CaSi2 (space group C2/m) by r2SCAN => a 6.644 Å, cell parameter along the b axis 3.836 Å, length of lattice vector c 5.728 Å
Cu3Au-type MnPt3(111) surface, slab thickness = 4.5 Å by LDA (VWN) (remark: doubtful: it includes the strain energy of another functional's geometry) => surface energy σ 2.22 J m-2
WMoSe4 (space group P-6m2) by r2SCAN+D3(BJ) => a 3.301 Å, length of lattice vector c 13.04 Å
Li2GaAlO4 (space group #12), silicon dopant on a gallium site (SiGa), site fraction 1/4 by PBEsol => a 9.757 Å, cell parameter along the b axis 2.867 Å, length of lattice vector c 4.965 Å, mean dopant-site bond length (CN = 6) 1.823 Å, change in cell volume per atom 1.023 %
Hf3N2O3 (space group #63), titanium dopant on a hafnium site (TiHf) (next to 2 N and 4 O), site fraction 1/12 by PBEsol => calculated largest gap near EF 2.466 eV, calculated occupied-unoccupied gap 2.466 eV
tetragonal BaFe2As2 (space group I4/mmm), (101) surface, 3.8 Å film by CHGNet 0.3.0 (machine-learned potential) => surface energy σ 0.61 J m-2
WMoS2Se2 (space group #156), biaxially strained by +1.5% in the (0001) plane by PBE+D3(BJ) => a 3.261 Å, length of lattice vector c 12.36 Å
CsKPdBr4 (space group #47) by r2SCAN (remark: doubtful) => mh* (harmonic average over directions) 3.010 m0
FeCoPt(100) surface (space group #44), slab thickness = 5.3 Å by PBEsol => surface energy σ 2.42 J m-2
HfTa2C3(010) surface (space group #71), slab thickness = 4.5 Å by PET-OMAD-S (machine-learned potential) => surface energy σ 1.84 J m-2
Ta2S5(010) surface (space group #59), slab thickness = 7.3 Å by PBEsol => conduction band minimum below the vacuum level 5.35 eV
Cd8SeSTe6 (space group #8) by r2SCAN+D4 (remark: doubtful: it includes the strain energy of another functional's geometry) => ΔH_mix relative to Cd4SeTe3 (Pm) and Cd4STe3 (Pm) 0.208 meV/atom